According to HSE06 (partly with r2SCAN force constants) + T-matrix and Boltzmann transport, Se replacing O (SeO) in indium gallium zinc oxide (ZnInGaO₄) (R3m) (ordered structure, O site coordinated by 1 Ga and 3 Zn, neutral charge state, defect concentration 1×10²⁰ cm⁻³, directionally averaged) (remark: the same calculation in r2SCAN missed its lab check; the real, disordered material conducts heat much less well; probably a little high, from the phonon mesh) has a relative reduction in κ_ph (300 K) of 23 % and an increase in inverse thermal conductivity at room temperature of 12 m K/kW.
According to PBEsol, Mo-site W impurity at the edge dislocation (b = 1/2⟨111⟩) in molybdenum (Mo) (Im3̄m) (b = 1/2⟨111⟩, ξ ∥ ⟨112⟩, (110) glide plane, defect repeated periodically every 7.7 Å along the line) has a shortest interatomic distance to W in the bulk crystal of 2.71 Å and a Löwdin atomic charge on W (bulk) of 0.13 e.